GaIr₂CsSi in I4mm | DFT-PBE | formation enthalpy: -0.2 eV atom⁻¹
Pt3Ag/Rh/Ir(111) at +2% strain, 150 °C | RPBE energies in a Boltzmann average over cells with 0 to 3 CO | degree of surface coverage by CO: 0.25 ML
TiAl3-type InPd₃ | r2SCAN+rVV10 | magnetization M: 0.0 μB per atom
Al₂ZnO₄ spinel in Fd3̄m | PBE0 | calculated energy gap: 6.7 eV
CuNF in R3̄m, (112̄3) face | r2SCAN+D4 (remark: perhaps lowered by a distortion) | surface formation energy: 0.2 J/m2
Ag2BeBr4 in Fd-3m, ion: Ag, by: vacancy, directions: 3 | r2SCAN+rVV10 (on a learned potential's structures, which DFT didn't relax again where its forces were small, with any size correction from that potential's own relaxations) | migration barrier Em for 3D Ag diffusion by the vacancy mechanism: 0.15 eV
AuTh₂Sb₃ in P4̄m2 | DFT-PBE | magnetization M: 0.0 μB per atom
PtTi₃C₂ in P6₃/mmc | DFT-r2SCAN | D_calc: 8.27 g/cm3 | signed distance to the hull of all other phases (positive above): 36 meV atom⁻¹ | cohesive energy of the solid: 6.79 eV atom⁻¹ | D(EF): 0.58 per eV per atom
BeRb₂SiO₄ in F4̄3m | G0W0 from r2SCAN | smallest vertical quasi-particle gap at the G₀W₀ level with an r²SCAN reference: 7.92 eV | lowest direct bandgap relative to the fundamental bandgap (one-shot GW from r2SCAN): 0.01 eV
Ca6RuPt2 in P-62m | DFT-r2SCAN | magnetization M: 0.0 μB per atom
GeS₂ in P4₂/nmc, (001) face | r2SCAN+rVV10 | VBM depth below vacuum (semi-local functional): 5.96 eV | electron affinity (semilocal DFT): 4.45 eV
H–Si–Si(O)(O)–F dimer under −1.5% strain | DFT-PBE | combined strain and steric hindrance energy: 0.74 eV per dimer | ionization potential: 5.42 eV
Mg₂PoSe in I4̄2d, lithium substitutional on magnesium | the study of a defect (r2SCAN+rVV10, against HSE06's band edges, with one trapped carrier's self-interaction removed) | mid-gap defect formation energy in the most favourable chemical-potential limit: 0.68 eV
20 nm P-doped Si (6×10²⁰ cm⁻³) on B-doped Si (1×10¹⁸ cm⁻³) after annealing at 1250 °C for 0.0016 s | VASP (r2SCAN) with the Fermi model | dopant drive-in distance: 10.2 nm | Rsh: 207 Ω/sq | abruptness at the junction: 0.957 nm/decade | surface concentration of electrically active dopant: 33.1 10¹⁹ cm⁻³
A-type CoSi₂/Si at a doping level of 3 × 10²⁰/cm³ | VASP (PBE) | electron Schottky barrier: 0.147 eV | depth of EF in the slab's own bands: 0.00 eV | log10 of the p-type specific contact resistance: -8.64 Ω cm²
InAgCs₂Cl₆ double perovskite | DFT-HSE06 | calculated energy gap: 2.4 eV
NbC/2.8 nm HfO₂/0.4 nm SiO₂ gate stack | Our DFT code (LDA) | threshold voltage: -0.289 V | decimal logarithm of the gate-oxide leakage current density: -3.77 A/cm² | gate effective work function: 3.92 eV | interfacial separation energy: 3.06 J/m2
Ca₃Sb₄O₁₃ in R3m | DFT-r2SCAN | D_calc: 4.92 g/cm3 | cohesive energy of the solid: 4.78 eV atom⁻¹
antimony in copper at +1 GPa and 250 °C | DFT-PBEsol (remark: positive pressure is hydrostatic tension) | solute relaxation volume Ω_rel: 10.9 Å^3 | attempt frequency Γ0: 3.22 THz
WS₂ with a WSe₂ content of 50% and niobium doping of 10^20.66 cm⁻³, for a growth temperature of 650 °C and an anion share of 0.3 | VASP (PBEsol with hybrid band edges) | log₁₀ of the hole density in cm⁻³: 20.66 | log10 of the solid solubility limit in atoms/cm³: 20.21 | chemical-potential supersaturation: 0.328 eV
MoC on 1.8 nm HfO2 and 0.7 nm SiO2, cap plane with 2 Al | DFT-PBE | interfacial separation energy: 5.21 J/m2
Al₂CuPt₄Co in I4/mmm | DFT-r2SCAN | maximum magnetic moment on an individual atom: 2.02 Bohr magnetons | spontaneous magnetization: 0.00 T | absolute DOS spin polarization at EF: 0.0 % | magnetic energy difference ΔE = E_other − EFM (lowest-energy other order): -53 meV per magnetic atom
double perovskite Ba2ScTaO6 in Fm-3m | DFT-r2SCAN | D_calc: 7.09 g/cm3 | signed distance to the hull of all other phases (positive above): -103 meV atom⁻¹ | cohesive energy of the solid: 6.81 eV atom⁻¹
InP:Zn ([Zn] = 10^16.72 cm⁻³, growth temperature 850 °C, anion share 0.55) | Our DFT code (r2SCAN) | log₁₀ of the hole density in cm⁻³: 16.71 | acceptor level above the valence band maximum: 0.0331 eV | log10 of the solid solubility limit in atoms/cm³: 19.58 | chemical-potential supersaturation: -0.973 eV